{"formula": "clean a-InGaZnO₄ slab", "case": "surface Zn atom (bonded to 3 O, and to Cl of the adsorbate; 1.7 Å below the adsorbate-free surface's top heavy atom) beside intact adsorbed SiMe3Cl, adsorbed at an areal density of 0.86/nm²", "xc": "PBEsol ΔSCF on r2SCAN+rVV10 geometries", "remark": "its lab check passed, but had no case like this; one small patch, and a learned potential made the glass; at best metastable, as a reacted form is lower", "zinc 2p3/2 core-electron binding energy shift (ΔCEBE) from the same level in the substrate [eV]": 0.50}